{"compound": "Ga2AlN3(100) slab", "space_group": "Imm2", "system": "Ga2AlN3-terminated, with Ga2AlN3 beneath", "method": "r²SCAN", "surface energy [J/m²]": 2.2}
{"compound": "Ca3C3Cl2(010) slab", "space_group": "Cmcm", "system": "terminated by half a layer of Cl, with Cl beneath", "method": "r²SCAN", "surface energy [J/m²]": 0.6}
{"compound": "Ca4Ru2O9(100) slab", "space_group": "P21/c", "system": "terminated by half a layer of Ca, with O and Ca beneath", "method": "r²SCAN", "surface energy [J/m²]": 1.3}
{"compound": "La2TiVO6(010) slab", "space_group": "P21/c", "system": "O-terminated, with O and La beneath", "method": "r²SCAN+U", "surface energy [J/m²]": 1.3}
{"compound": "Ca2Ru2O7(010) slab", "space_group": "Ima2", "system": "terminated by half a layer of O, with half a layer of Ca2Ru2, half a layer of O and O beneath", "method": "r²SCAN", "surface energy [J/m²]": 1.3}
{"compound": "ZnPt(CN)4 (zinc tetracyanoplatinate)", "space_group": "P42/mcm", "system": "(100) surface, terminated by half a layer of Zn, with 2 N beneath", "method": "r²SCAN", "surface energy [J/m²]": 0.3}
{"compound": "LaCo3Ga2(10-10) slab", "space_group": "P6/mmm", "system": "terminated by half a layer of Co, with Co beneath", "method": "r²SCAN", "surface energy [J/m²]": 1.5}
{"compound": "TaVO4(110) slab", "space_group": "C2/m", "system": "O-terminated, with O and V beneath", "method": "r²SCAN+U", "surface energy [J/m²]": 1.0}
{"compound": "CsAlCl4 (cesium aluminum chloride)", "space_group": "Pnma", "system": "(001) surface, Cl-terminated, with Cl and CsCl2 beneath", "method": "r²SCAN+rVV10", "surface energy [J/m²]": 0.1}
{"compound": "Ba3SrIrO6(11-20) slab", "space_group": "R-3c", "system": "terminated by 2 Ba, with 2 O beneath", "method": "r²SCAN", "surface energy [J/m²]": 0.8}
{"compound": "tetragonal diiron boride(101) slab", "system": "Fe-terminated, with B beneath", "method": "r²SCAN", "surface energy [J/m²]": 2.6}
{"compound": "V2S3 (vanadium sesquisulfide)", "space_group": "P21/m", "system": "(10-1) surface, S-terminated, with S and V beneath", "method": "r²SCAN", "surface energy [J/m²]": 0.3}
{"compound": "Ni3Cu(100) slab", "space_group": "P4/mmm", "system": "terminated by half a layer of Ni, with NiCu beneath", "method": "r²SCAN", "surface energy [J/m²]": 2.4}
{"compound": "CsCl-type HfPd(111) slab", "system": "terminated by half a layer of Hf, with Pd beneath", "method": "r²SCAN", "surface energy [J/m²]": 1.8}
{"compound": "Zn3BeO4(110) slab", "space_group": "Pmn21", "system": "BeO-terminated, with ZnO beneath", "method": "r²SCAN", "surface energy [J/m²]": 1.2}
{"compound": "Sn2IF3(010) slab", "space_group": "Cmcm", "system": "terminated by half a layer of I, with 2 Sn beneath", "method": "r²SCAN", "surface energy [J/m²]": 0.1}